Computed values

According to HISS, vacant O site in amorphous In–Ga oxide (In:Ga = 1:1) (structure 1, 180 atoms per cell, EF = EC, μ = ½E(O2)) (remark: a learned potential made the glass; not checked against measurements; the highest saddle's energy is only estimated) has a formation plus migration energy for long-range diffusion, from the lowest-energy site, charge state +2 of 4.05 eV.
At the ωB97M-V/SMD//B3LYP-D4 level, the first transition state in the aqueous oxidation of the Si-Si bond of SiHF-Si on an edge of a ten-atom cage cut from silicon and capped with H, as on a (100) face (a cluster model of silicon) by peracetic acid (3 further explicit waters, etchant at 1 mol/L, multistep oxidation; at this point: Si-O forms and H transfer) shows a Si(central)–Si(leaving) Wiberg index of 0.94, a partial charge on the central Si from IAO population analysis of 0.77 e, an IAO partial charge of the leaving silicon atom of 0.00 e and a Si-O Wiberg bond order (forming bond) of 0.23.
According to transition-state theory on rev-vdW-DF2//r²SCAN+rVV10 (no better than guessing on published processes), the initial uptake of dicobalt hexacarbonyl tert-butylacetylene with no inhibitor on clean Ru(0001) compared with amorphous SiO2 with an OH density of 4.1 nm⁻² (at 10 Pa precursor) (remark: this method missed its lab check on sticking probabilities; first steps on ideal surfaces, not a film's selectivity; one patch of a glass that a learned potential made; the slab has a lower form; this approach missed its lab check on selectivity; uptake on Ru(0001) may be too high; uptake on SiO2 may be too low) has a log10 uptake rate on Ru(0001) minus log10 uptake rate on SiO2 at 250 °C of 13.1 and a log10 uptake rate on Ru(0001) minus log10 uptake rate on SiO2 at 350 °C of 11.7.
According to DFT (PBEsol), titanium monoaluminide (No. 123) (L10 structure, in tension along [001], other stresses relaxed) (remark: not checked against measurements; in r2SCAN an instability sets in before the peak) has an engineering tensile strain at peak stress of 37.5 %.
At the r²SCAN+rVV10 level, the reaction [C2H3O2]* + Ru(cymene)(chd) → [C2H3O2]Ru(cymene)* + chd (Ru(cymene)(chd) = (1,3-cyclohexadiene)(p-cymene)ruthenium) at a full inhibitor layer of acetic acid (bound by AcOH + NH2* → C2H3O2* + NH3; 4.3 per nm²), less one molecule per cell, on a-Si3N4 with 4.3 NH2/nm² and 4.3 NH/nm² (supercell area of 1.16 nm²) (remark: not checked against measurements; its edge-sharing tetrahedra may be unusually reactive; one patch of a glass that a learned potential made; the slab has a lower form) shows a reaction energy from the separated reactants to the separated products of 1.37 eV.
At the PBE0-D3(BJ)//ωB97X-D3(BJ) level, the Nb(OH) + OH dissociation channel of the isolated Nb(OH)2 molecule (remark: not checked against measurements) shows a D_0 of 5.37 eV.
According to harmonic transition-state theory on optB88-vdW//rev-vdW-DF2, the reaction N2* → 2 N* on Ru(0001) precovered with 9.8 NH per nm² (1.02 nm² cell) (remark: the same calculation in rev-vdW-DF2 missed its lab check on clean surfaces' barriers; the barrier may be too high, as the path starts above the reactants' lowest state; the layer rearranges into a higher form than its reference, and a lower one may exist) has a log10 of the reverse reaction rate per site in s⁻¹ at unit coverages and 300 °C of -4.0 and a log10 of the reactive uptake coefficient at 300 °C, excluding site blocking by the layer of -22.5.
At the rev-vdW-DF2 level, the elementary step CH3CHCH* → CH3CCH* + H* on the Si-terminated (011) surface of IrSi (axes b < a < c) (remark: this method missed its lab check) shows an intrinsic activation energy of the surface step, from the adsorbed reactant of 0.94 eV.